Computed values

Q: What does RPBE//r2SCAN+rVV10 give for the reaction SiH3Cl(g) → SiH2Cl* + H* (dissociative adsorption; SiH2Cl goes to the Sn atom and H to the Ge atom) at neighbouring atoms of two dimers in one row (bare Ge and bare Sn) on clean Ge(001)-2×1 (2.56 nm² cell) (remark: r2SCAN+rVV10 missed its lab check on barriers)?
A: The Ea from the adsorbed state is 0.50 eV, the apparent activation energy (TS relative to the separated reactants) is 0.78 eV, the reverse barrier is 1.03 eV and the maximum uphill energy along the reaction pathway, from any state to any later one is 0.78 eV.

Q: What does rev-vdW-DF2//r2SCAN+rVV10 give for the reaction OH* + MeOH → OMe* + H2O (surface group's replacement) on hydroxyl-terminated β-Ga₂O₃(010), 5.8 terminal OH and 5.8 bridging OH per nm² (lateral cell area of 1.37 nm²) (remark: not checked against measurements; the barrier may be largely the molecule's release from another site)?
A: The Ea from the adsorbed state is 0.63 eV, the apparent activation energy (TS relative to the separated reactants) is -0.19 eV, the reverse barrier height with respect to the products in their adsorbed state is 0.38 eV and the energetic span δE, max(Ej − Ei) with state j after state i, desorption included is 0.82 eV.

Task: estimate the RPBE//r2SCAN+rVV10 result for the etch step (*O)SiF3 + HCl(g) + NH3(g) → *OH + NH3(g) + SiClF3(g) (HCl breaking the last Si-O back bond, with NH3 as the proton's relay; once the site has reacted with 1 HF) on low-quartz SiO₂ (0001) surface covered with geminal silanols at 9.7 OH groups per nm² (1.44 nm² slab model) (remark: r2SCAN+rVV10 missed its lab check on barriers; a barrierless path may exist; a higher saddle may lie on the way; a proton is already shared or passed in the adsorbed state; the saddle covers only a later part of the step).
Answer: Ea (from the adsorbed state) 2.18 eV and maximum energy increase from any state to any later state along the reaction path, counting desorption 2.18 eV

Task: estimate the r2SCAN+rVV10 result for the reaction Si2H6(g) → SiH3* + SiH3* (dissociative adsorption; SiH3 goes to the Ga atom and SiH3 to the As atom) at two bonded surface atoms (bare Ga and bare As) on GaAs(110) clean surface (lateral cell area of 1.35 nm²) (remark: this method missed its lab check on barriers).
Answer: Ea from the adsorbed state 1.26 eV, apparent activation energy (TS relative to the separated reactants) 0.81 eV, reverse barrier 1.84 eV and maximum uphill energy along the reaction pathway, from any state to any later one 1.26 eV

Q: What does HSE06-D3(BJ)//r2SCAN+rVV10 give for the reaction AsH3(g) → AsH2* + H* (dissociative adsorption; AsH2 goes to the Ga rest atom and H to the Ga adatom) at an adatom and the nearest rest atom (bare Ga and bare Ga) on 2×2 Ga adatom structure of clean GaN(0001) (lateral cell area of 1.05 nm²) (remark: r2SCAN+rVV10 missed its lab check on barriers)?
A: The Ea from the adsorbed state is 0.60 eV, the apparent activation energy (TS relative to the separated reactants) is -0.69 eV and the reverse barrier is 1.34 eV.

Task: estimate the RPBE//r2SCAN+rVV10 result for the etch step O3(g) → O (on 1 S) + O2 (near the surface, with no covalent bond to it) (O3 breaking its O-O bond) on 1L WS₂ (A = 1.39 nm² per surface cell) (remark: not checked against measurements; a spin crossing wasn't calculated).
Answer: Ea from the adsorbed state 0.76 eV, energy of the transition state relative to the isolated reactants 0.86 eV and effective activation energy Ea,eff (largest uphill climb from any state to a later one) 0.86 eV

Q: What does HSE06-D3(BJ)//r2SCAN+rVV10 give for the etch step (*Ge)2(*GeH)Ge• + CHF3(g) → (*Ge)2(*GeH)GeF + CHF2(g) (the dangling bond taking F from CHF3) on dimerized Ge(100)-(2×1) with one terminal Ge-H bond per dimer atom (1.28 nm² slab model) (remark: this method missed its lab check on barriers; semilocal DFT tends to lower or remove radicals' barriers)?
A: The Ea (from the adsorbed state) is 1.67 eV, the E(TS) − E(separated reactants) is 1.50 eV, the energy barrier for the back reaction from the adsorbed product complex is 0.97 eV and the maximum energy increase from any state to any later state along the reaction path, counting desorption is 1.67 eV.

Q: What does RPBE//r2SCAN+rVV10 give for the etch step *RuI + *I → RuI2(g) (the Ru is an adatom, and takes I from the terrace) on Ru(0001) with a terrace I density of 1.0 per nm² (A = 1.01 nm² per surface cell) (remark: not checked against measurements; its electronic state is in doubt; the initial surface has a lower form)?
A: The activation barrier is 0.04 eV.

Q: What does r2SCAN+rVV10 give for the etch step (*Si)SiI3 + I(g) → *Si• + SiI4(g) (I• breaking the last Si-Si back bond; once the site has reacted with 2 HI) on Si(111) with every top Si atom bearing a single H (A = 1.15 nm² per surface cell) (remark: this method missed its lab check on barriers; its electronic state is in doubt; other bonds change too; semilocal DFT tends to lower or remove radicals' barriers; the path was followed in a higher electronic state)?
A: The Ea from the adsorbed state is 1.17 eV and the energy barrier of the back reaction from the adsorbed products is 2.58 eV.

Q: What does r2SCAN+rVV10 give for the ligand transfer F* + AlCl(CH3)2 → Cl* + AlF(CH3)2, which hands Cl to a top Si atom (originally bonded to 3 N and 1 F) on β-Si₃N₄(0001) slab whose surface carries 6.0 F atoms and 6.0 NH species per nm² (A = 1.50 nm² per surface cell) (remark: this method missed its lab check on barriers; a higher saddle may lie on the way)?
A: The Ea from the adsorbed state is 1.55 eV, the energy of the transition state relative to the isolated reactants is 0.64 eV and the highest overall barrier between any state and a later state, with the desorption step counted is 1.55 eV.

Q: What does r2SCAN on r2SCAN+rVV10 geometries give for the reaction Zr-O + HBr → Zr-Br + H-O of one molecule with one Zr-O bond in ZrO₂ with an amorphous structure (single 1.96 Å bond picked for low TS energy, attacked Zr 6-fold coordinated by O, leaving O 2-fold coordinated by Zr, bond angle at that O 146°) (remark: barely checked against measurements; a learned potential made the glass; other bonds change too; probably about 0.2 eV too low, to judge by coupled cluster on molecules; the search is unsure in glasses with a metal; next to no barrier is left with zero-point energy)?
A: The activation energy Ea from the lowest-energy pre-reaction state at the bond is 0.05 eV.

Q: What does r2SCAN+rVV10 give for the etch step COF2(g) → COF (on 1 Al and 1 O) + F (on 1 Al), with the surface's O-Al parted (COF2 breaking its C-F bond) on bare amorphous Al2O3 (1.11 nm² cell) (remark: not checked against measurements; one patch of a glass that a learned potential made; the path starts from an adduct; the saddle covers only a later part of the step)?
A: The Ea (from the adsorbed state) is 0.03 eV and the E(TS) − E(separated reactants) is -1.76 eV.

Task: estimate the r2SCAN+rVV10 result for the etch step (*Cl)(*PCl)InCl2 → the surface without it + InCl3(g) (InCl3 leaving; once the site has reacted with 3 Cl2) on clean InP(110) (A = 1.47 nm² per surface cell) (remark: not checked against measurements; a lower path may exist; it's only for a move to another site; the saddle may be that of another motion).
Answer: activation barrier 0.57 eV, energy barrier of the back reaction from the adsorbed products 0.57 eV and highest overall barrier between any state and a later state, with the desorption step counted 1.67 eV

Task: estimate the r2SCAN+rVV10 result for the reaction O-H* + Ta(NtBu)(NEt2)3 → O-Ta(NtBu)(NEt2)2* + HNEt2 (first ligand exchange) on monoclinic HfO₂(001) ALD starting surface with 7.6 bridging hydroxyls (OH) per nm² (lateral cell area of 1.06 nm²) (remark: this method missed its lab check on barriers; a lower path may exist; crowded by its periodic images).
Answer: Ea from the adsorbed state 0.47 eV, apparent activation energy (TS relative to the separated reactants) -1.23 eV and reverse barrier height with respect to the products in their adsorbed state 0.65 eV

Task: estimate the r2SCAN+rVV10 result for the etch step (*O)Si(OH)3 + H2O(g) → *OH + Si(OH)4(g) (H2O breaking the last Si-O back bond; once the site has reacted with 2 H2O) on amorphous Si₂N₂O with 1.7 × 10¹⁴ NH₂/cm², 3.4 × 10¹⁴ OH/cm² and 3.4 × 10¹⁴ NH/cm² (reacting Si initially has O nearest neighbors at 1.62, 1.63, 1.63 and 1.68 Å and loses its bond to the one at 1.68 Å, 1.18 nm² cell) (remark: this method missed its lab check on barriers; a higher saddle may lie on the way; its edge-sharing tetrahedra may be unusually reactive; one patch of a glass that a learned potential made; one site of one small amorphous model; the surface is metastable, as it has a lower form).
Answer: Ea (from the adsorbed state) 1.29 eV and E(TS) − E(separated reactants) 0.62 eV

Task: estimate the rev-vdW-DF2//r2SCAN+rVV10 result for the etch step *In + *OH + HF(g) → *In-F + H2O(g) (HF turning OH into H2O; once the site has reacted with 1 HF) on bare bixbyite In₂O₃(111) slab (1.78 nm² slab model) (remark: not checked against measurements; the barrier may be largely the molecule's release from another site).
Answer: Ea (from the adsorbed state) 1.11 eV, E(TS) − E(separated reactants) 0.09 eV and energy barrier for the back reaction from the adsorbed product complex 0.50 eV